First-principles data

## amorphous SiO2 surface carrying 4.1 × 10¹⁴ OH/cm², band of the rock of CH3 bonded to N (the 2nd highest in wavenumber of 4 such; 2 modes per cell) at the reacting site before the step O-H* + O-SiMe2(NMe2)* → (O)2SiMe2* + HNMe2 (earlier: SiMe2(NMe2)2 binds at O-H and loses NMe2 as HNMe2), 1.5 nm² cell
r2SCAN+rVV10 results
remark: one small patch, and a learned potential made the glass
share of the assigned vibration in the band: 56 %